crystal	symmetry	system	method	remark	ballistic conductance per unit width for a Fermi level shift of -0.2 eV [G₀/nm]	ballistic conductance per unit width for a Fermi level shift of -0.1 eV [G₀/nm]	ballistic conductance per unit width for a Fermi level shift of +0.1 eV [G₀/nm]	ballistic conductance per unit width for a Fermi level shift of +0.2 eV [G₀/nm]
PtSi	Pnma, no. 62	unsupported (100) film with a thickness of 0.84 nm, made, 12 atomic layers thick, terminated on each side by Si 0.96 Å above the next Pt plane before relaxation, current in the [010] direction at 300 K	PBEsol on rescaled r²SCAN geometries	not checked against measurements	6.36	5.91	5.37	4.75